Calculated properties

formula & space group & system & theory & remark & result & experimental value \\
\hline
triclinic AgAlSnTe₃S & P1, no. 1 & - & LDA & doubtful: it includes the strain energy of another functional's geometry & enthalpy of mixing ΔH_mix from the I-4 end members AgAlSnTe₄ and AgAlSnS₄ 13.25 meV per atom & - \\
zinc monoxide (ZnO) & - & -1% uniaxial strain along [1-100] & HISS & - & calculated energy band gap 3.46 eV & unstrained ZnO (hexagonal, P63mc): band gap = 3.3 eV \\